Calculations on the indium gallium aluminum antimonide In3GaAlSb5 [Cm] with DFT-PBE yield an a of 15.16 angstrom, a unit cell dimension b of 4.583 angstrom, a cell parameter along the c axis of 11.19 angstrom, a density of 5.156 g/cm³, a mean nearest-neighbour (NN) spacing of 2.747 angstrom and a conventional unit cell angle β of 119.6 °.